We ran ωB97M-V//ωB97X-D3(BJ) on the gas-phase dissociation RuH(iPr-amd)(CO)2⁺ → RuH(CO)2⁺ + iPr-amd (iPr-amd: N,N'-diisopropylacetamidinato) (remark: not checked against measurements) and found that its 0 K dissociation energy is 4.47 eV.